At the PBE0-D3(BJ) on r²SCAN+rVV10 geometries level, the reaction Si-C + NH3 → Si-NH2 + H-C of one molecule with one Si-C bond in hydrogenated amorphous SiCN with 39 atomic percent hydrogen (simulated as Si36N22C28H54) (attack on Si bonded to 2 N and 2 C, cleaving one 1.92 Å bond to C that carries 1 H and 3 Si, at 93°, 102° and 146° to that bond, site chosen for low TS energy) (remark: not checked against measurements; the glass is a bond-switching model) shows an energy of the pre-reaction complex relative to the gas-phase molecule and the bare glass of -0.44 eV.